crystal & symmetry & system & functional & work function φ [eV] \\
\hline
Ni₃ZnN & Pm3̄m & (310) surface, spin polarisation off & r2SCAN & 4.8 \\
Sc₂CO & Fd3̄m & (100) surface & r2SCAN & 3.3 \\
Nb6O & C2/m & (100) surface & r2SCAN & 4.4 \\
Ru₂TaIn & Fm3̄m & (100) surface & r²SCAN+rVV10 & 3.7 \\